TaPt8 (I4/mmm), +1.6% uniaxial strain along [100], other dimensions held by EAM (force field) -> ΔE vs. the undeformed cell 3.660 meV atom⁻¹, uniaxial stress (tension positive) 4.526 GPa
GeSi$_{3}$C$_{4}$ (P$\bar{4}$m2, No. 115), -3% uniaxial strain along [001] by PET-OMat-S (machine-learned potential) -> ΔE vs. the undeformed cell 8.951 meV atom⁻¹, uniaxial stress (tension positive) -8.547 GPa
Mg$_{2}$SeTe (P3m1, No. 156), -1.5% biaxial strain in the (0001) plane, other dimensions held by BLYP+D3(BJ) -> ΔE vs. the undeformed cell 4.477 meV atom⁻¹, average in-plane stress (tensile positive) -1.741 GPa
InGa$_{2}$TeSe$_{2}$ (P3m1, No. 156), +2.4% biaxial strain in the (0001) plane by MACE-MPA-0+D3(BJ) (machine-learned potential) -> ΔE vs. the undeformed cell 8.316 meV atom⁻¹, average in-plane stress (tensile positive) 1.920 GPa
InAl$_{3}$P$_{3}$Sb (Pmm2, No. 25), -1.5% biaxial strain in the (001) plane by r2SCAN+rVV10 -> ΔE vs. the undeformed cell 3.867 meV atom⁻¹, average in-plane stress (tensile positive) -1.770 GPa
Cs2RbMg3H9 (R-3m), -2% uniaxial strain along [11-20] by SG4 -> ΔE vs. the undeformed cell 1.053 meV atom⁻¹, uniaxial stress (tension positive) -0.997 GPa
hexagonal CdS, +1% uniaxial strain along [0001] by DFT (PBEsol) -> ΔE vs. the undeformed cell 0.509 meV atom⁻¹, uniaxial stress (tension positive) 0.667 GPa
KAsF4 (C2), +1.5% biaxial strain in the (001) plane by DFT (PBEsol) -> ΔE vs. the undeformed cell 0.644 meV atom⁻¹, average in-plane stress (tensile positive) 0.382 GPa